Simulation summary

| formula | space group | case | functional | remark | γ$_{surf}$ [J/m2] | experiment |
|---|---|---|---|---|---|---|
| fluorite-type CoSi2 | Fm-3m | (111) surface, 15.3 Å film | DFT-PBE | doubtful: it includes the strain energy of another functional's geometry | 1.52 | - |
| CsRbCu2O4 | Amm2 | (010) surface, 5.1 Å film | SevenNet-0 (machine-learned potential) | - | 0.16 | - |
| ordered Cd$_{0.25}$Zn$_{0.75}$O | P3m1 | (11-20)-oriented surface, 8.4 Å film | RPBE+D3 | doubtful: it includes the strain energy of another functional's geometry | 1.16 | - |
| pyrite-type copper disulfide | - | (001)-oriented surface, 5.7 Å film | DFT-r2SCAN | - | 0.33 | - |
| PtNiGe$_2$ | Pmn2$_1$ | (100)-oriented surface, 5.4 Å film | vdW-DF-cx | doubtful: it includes the strain energy of another functional's geometry | 1.65 | - |
| TiAl (titanium aluminide) | P4/nmm | (100)-oriented surface, 8.4 Å film | DFT-r2SCAN | - | 1.60 | - |
| Ti$_4$CN$_3$ | P4/mmm | (110)-oriented surface, 10.6 Å film | PET-OMat-S (machine-learned potential) | - | 1.19 | - |
| NiSb$_2$ (nickel diantimonide) | Pnnm | (010)-oriented surface, 6.4 Å film | SevenNet-l3i5 (machine-learned potential) | - | 0.60 | - |
| chalcopyrite-type NaPN$_2$ | - | (110)-oriented surface, 10.5 Å film | DFT-PBEsol | - | 1.54 | - |
| Co$_2$AlSi$_2$ | P-3m1 | (0001)-oriented surface, 18.5 Å film | DFT-PBEsol | doubtful: it includes the strain energy of another functional's geometry | 1.85 | - |
| CaBi$_2$ | Cmcm | (001)-oriented surface, 4.5 Å film | DFT-PBEsol | - | 0.57 | - |
| Ru$_2$ZnGe | P4/mmm | (110)-oriented surface, 6.3 Å film | DFT-r2SCAN | - | 1.72 | - |
| Cu$_3$Sn | P6$_3$/mmc | (0001)-oriented surface, 8.6 Å film | SevenNet-0 (machine-learned potential) | - | 0.92 | - |
| ordered In$_{0.5}$Sc$_{0.5}$N | Cm | (010)-oriented surface, 7.1 Å film | MACE-MPA-0 (machine-learned potential) | - | 1.34 | - |
| YScN$_2$ | P4/mmm | (110)-oriented surface, 9.5 Å film | DFT (LDA) | doubtful: it includes the strain energy of another functional's geometry | 1.20 | - |
| In (indium) | Im-3m | (110)-oriented surface, 10.8 Å film | DFT-PBE | - | 0.29 | In (I4/mmm): mean surface energy = 0.6 J/m² |
| CoAgCu$_2$Al$_6$ | P3m1 | (11-20)-oriented surface, 4.1 Å film | DFT-PBEsol | - | 1.38 | - |
| MoB4 | Immm | (110) surface, 15.2 Å film | DFT-PBE | doubtful: it includes the strain energy of another functional's geometry | 1.96 | - |
| W (tungsten) | - | (110)-oriented surface, 6.7 Å film | PET-MAD-S 1.6 (machine-learned potential) | - | 3.53 | W (Im-3m): mean surface energy = 2.9 J/m² |
| CsScF4 | I-4m2, tetragonal | (100) slab, 12.2 Å film | DFT-PBE | doubtful: it includes the strain energy of another functional's geometry | -0.06 | - |
| Pb6SeTe5 | P-3m1 | (10-10) surface, 11.7 Å film | DFT-r2SCAN | - | 0.37 | - |
| Ge$_2$N$_2$O | Cmc2$_1$ | (010)-oriented surface, 5.8 Å film | DFT (LDA) | doubtful: it includes the strain energy of another functional's geometry | 1.75 | - |
| CsI$_3$ (cesium triiodide) | Pnma | (001)-oriented surface, 10.1 Å film | DFT-PBE | doubtful: it includes the strain energy of another functional's geometry | 0.07 | - |
| Ni3AgZn4 | Cmmm | (010) surface, 12.0 Å film | DFT-PBEsol | - | 1.98 | - |
| 3C-aluminum nitride | - | (110)-oriented surface, 9.3 Å film | DFT (LDA) | doubtful: it includes the strain energy of another functional's geometry | 2.53 | - |
| Au$_4$O$_3$S$_3$ | C2 | (100)-oriented surface, 8.6 Å film | DFT-PBEsol | doubtful: it includes the strain energy of another functional's geometry | 1.10 | - |
| Cu3BrI2 | Imm2 | (100) surface, 8.5 Å film | DFT-PBE | - | 0.06 | - |
| ordered TaAs$_{0.5}$P$_{0.5}$ | Imm2 | (010)-oriented surface, 6.8 Å film | DFT-PBEsol | doubtful: it includes the strain energy of another functional's geometry | 2.83 | - |
| CuAl2-type iron digermanide | - | (101)-oriented surface, 3.7 Å film | DFT-PBE | not the ground state; doubtful: it includes the strain energy of another functional's geometry | 1.05 | - |
| NiCu$_2$Al | P3m1 | (11-20)-oriented surface, 8.0 Å film | EAM (force field) | - | 1.56 | - |
| Ga$_4$GeS$_8$ | C2/m | (110)-oriented surface, 3.5 Å film | DFT-PBE | doubtful: the cells may differ in a second way, such as a distortion that only some of them made, so their differences needn't come from the stated change | 0.18 | - |
| RuCoSi2 | P4/mmm | (110) surface, 8.2 Å film | PET-OMat-S (machine-learned potential) | - | 1.10 | - |